compound, theory, remark, result, measured
YZn/α-Ga2O3(0001) Schottky junction, r2SCAN with HSE06 band edges, this method failed its lab check, Φ_Bn -0.04 eV; Φ_Bp 4.67 eV, -
Co(0001) in contact with quartz-type GeO2(0001), r2SCAN+rVV10 with HSE06 band edges, -, Φ_Bn 0.76 eV, -
Ag on 3C-SiC(001), r2SCAN with HSE06 band edges, this method failed its lab check, Φ_Bn 0.50 eV; Φ_Bp 1.73 eV, "Ag on SiC (3C): Schottky barrier for electrons 0.4 eV (n-type, as-deposited contact); Ag on SiC (6H): Schottky barrier for holes 1.15 eV (p-type, photoresponse)"
Ti3SiC2/6H-SiC(000-1) Schottky junction, r2SCAN with HSE06 band edges, this method failed its lab check, Φ_Bn 0.24 eV; Φ_Bp 2.67 eV, "Ti3SiC2 on SiC (4H): Schottky barrier for holes 0.46 eV (Al-implanted p-type, 1e20 cm-3, annealed ohmic contact, thermionic field emission analysis, contact resistivity vs temperature)"
1L-PtS2/graphite, r2SCAN+rVV10 with HSE06 band edges, "this method failed a lab check: a barrier's change between two contacts, against spectra", Φ_Bn 0.456 eV; Φ_Bp 2.194 eV, -
1L-SnSe2/VSe2, r2SCAN+rVV10 with HSE06 band edges, "this method failed a lab check: a barrier's change between two contacts, against spectra", Φ_Bn 0.273 eV; Φ_Bp 1.162 eV, -
1L-ZrNCl/Td-MoTe2, r2SCAN+rVV10 with HSE06 band edges, "this method failed a lab check: a barrier's change between two contacts, against spectra", Φ_Bn 0.286 eV; Φ_Bp 2.596 eV, -
film of monoclinic TaSb2(20-1) on cubic Dy2O3(110), r2SCAN+rVV10 with HSE06 band edges, this method failed a lab check: a barrier's change between two metals on one substrate; 4f levels left out, Φ_Bn 2.36 eV; Φ_Bp 3.13 eV, -